DFT results

* dissociative ionization of gas-phase InBr$_{2}$I by electron impact to give InBr$_{2}$⁺ + I + 2e⁻: CCSD(T)//ωB97X-D3(BJ) (remark: not checked against measurements) minimum energy thermochemically required for the reaction at 0 K 10.38 eV
* I-loss channel forming AsI⁻ in DEA to gaseous AsI$_{2}$: CCSD(T)//ωB97X-D3(BJ) (remark: not checked against measurements) minimum energy thermochemically required for the reaction at 0 K 0.36 eV
* gas-phase dissociative ionization e⁻ + SiMe3(iBu) → SiMe3⁺ + iBu + 2 e⁻: PBE0-D3(BJ)//ωB97X-D3(BJ) (remark: not checked against measurements) minimum energy thermochemically required for the reaction at 0 K 9.84 eV
* gas-phase dissociative ionization e⁻ + RhMe(CO)2 → Rh(CO)2⁺ + CH3 + 2 e⁻: B2GP-PLYP-D3(BJ)//ωB97X-D3(BJ) (remark: not checked against measurements; a ground state's spin is unsure) minimum energy thermochemically required for the reaction at 0 K 10.26 eV
* the gas-phase dissociative electron attachment e⁻ + RhCp(C2H4)(CO) → RhCp(CO)⁻ + C2H4: r2SCAN-D4//ωB97X-D3(BJ) (remark: not checked against measurements) minimum energy thermochemically required for the reaction at 0 K 0.53 eV
* reaction Mo(CO)2(N2)(g) + e⁻ → Mo(CO)2⁻(g) + N2(g): ωB97M-V//ωB97X-D3(BJ) (remark: not checked against measurements) minimum energy thermochemically required for the reaction at 0 K 0.04 eV
* Cl⁻ + NCl⁺ ion-pair channel of gas-phase NCl$_{2}$ under electron impact: r2SCAN-D4//ωB97X-D3(BJ) (remark: not checked against measurements) minimum energy thermochemically required for the reaction at 0 K 9.44 eV
* gas-phase dissociative electron attachment e⁻ + MoCp(CO)3 → Mo(CO)3 + Cp⁻: B2GP-PLYP-D3(BJ)//ωB97X-D3(BJ) (remark: not checked against measurements) minimum energy thermochemically required for the reaction at 0 K 2.21 eV
* dissociative ionization of gas-phase SiBr$_{2}$I$_{2}$ by electron impact to give SiBr$_{2}$I⁺ + I + 2e⁻: r2SCAN-D4//ωB97X-D3(BJ) (remark: not checked against measurements) minimum energy thermochemically required for the reaction at 0 K 10.32 eV
* the gas-phase dissociative electron attachment e⁻ + BCl3(NCMe) → BCl2(NCMe) + Cl⁻, NCMe: acetonitrile: ωB97M-V//ωB97X-D3(BJ) (remark: not checked against measurements) minimum energy thermochemically required for the reaction at 0 K 0.10 eV
* dissociative ionization of gas-phase PtO$_{2}$ by electron impact to give PtO⁺ + O + 2e⁻: B2GP-PLYP-D3(BJ)//ωB97X-D3(BJ) (remark: not checked against measurements) minimum energy thermochemically required for the reaction at 0 K 15.50 eV
* gas-phase dissociative electron attachment e⁻ + MoO(OMe) → Mo(OMe) + O⁻: r2SCAN-D4//ωB97X-D3(BJ) (remark: not checked against measurements) minimum energy thermochemically required for the reaction at 0 K 5.29 eV
* the gas-phase ion-pair formation e⁻ + FeCpH(CO) → FeH(CO)⁺ + Cp⁻ + e⁻: ωB97M-V//ωB97X-D3(BJ) (remark: not checked against measurements) minimum energy thermochemically required for the reaction at 0 K 9.00 eV
* gas-phase dissociative ionization e⁻ + ScCl2(NHMe) → ScCl2⁺ + NHMe + 2 e⁻: ωB97M-V//ωB97X-D3(BJ) (remark: not checked against measurements) minimum energy thermochemically required for the reaction at 0 K 11.21 eV
* the gas-phase dissociative ionization e⁻ + IrS2 → IrS⁺ + S + 2 e⁻: r2SCAN-D4//ωB97X-D3(BJ) (remark: not checked against measurements) minimum energy thermochemically required for the reaction at 0 K 13.28 eV
* gas-phase dissociative ionization e⁻ + Cr(acac) → Cr⁺ + acac + 2 e⁻, acac: acetylacetonato: PBE0-D3(BJ)//ωB97X-D3(BJ) (remark: not checked against measurements) minimum energy thermochemically required for the reaction at 0 K 10.37 eV
* the gas-phase dissociative electron attachment e⁻ + PH2(SH) → PH2⁻ + SH: r2SCAN-D4//ωB97X-D3(BJ) (remark: not checked against measurements) minimum energy thermochemically required for the reaction at 0 K 1.57 eV
* dissociative ionization of gas-phase SnClBr$_{2}$ by electron impact to give SnClBr⁺ + Br + 2e⁻: ωB97M-V//ωB97X-D3(BJ) (remark: not checked against measurements) minimum energy thermochemically required for the reaction at 0 K 11.02 eV
* F-loss channel forming AlH$_{2}$⁻ in DEA to gaseous AlH$_{2}$F: PBE0-D3(BJ)//ωB97X-D3(BJ) (remark: not checked against measurements) minimum energy thermochemically required for the reaction at 0 K 5.53 eV
* gas-phase dissociative electron attachment e⁻ + InMe2(acac) → InMe2 + acac⁻, acac: acetylacetonato: B2GP-PLYP-D3(BJ)//ωB97X-D3(BJ) (remark: not checked against measurements) minimum energy thermochemically required for the reaction at 0 K 1.43 eV
* the gas-phase dissociative electron attachment e⁻ + Ru(allyl)Br → Ru(allyl)⁻ + Br: PBE0-D3(BJ)//ωB97X-D3(BJ) (remark: not checked against measurements; a ground state's spin is unsure; lacks the spin-orbit correction) minimum energy thermochemically required for the reaction at 0 K 3.45 eV
* gas-phase ion-pair formation e⁻ + phenol → C6H5O⁺ (SMILES Oc1[c]cccc1) + H⁻ + e⁻: B2GP-PLYP-D3(BJ)//ωB97X-D3(BJ) (remark: not checked against measurements) minimum energy thermochemically required for the reaction at 0 K 12.78 eV
* gas-phase dissociative electron attachment e⁻ + GeMe3Cl → GeMe2Cl + CH3⁻: B2GP-PLYP-D3(BJ)//ωB97X-D3(BJ) (remark: not checked against measurements) minimum energy thermochemically required for the reaction at 0 K 3.42 eV
* gas-phase dissociative electron attachment e⁻ + ZnH(OiPr) → ZnH + OiPr⁻: PBE0-D3(BJ)//ωB97X-D3(BJ) (remark: not checked against measurements) minimum energy thermochemically required for the reaction at 0 K 1.96 eV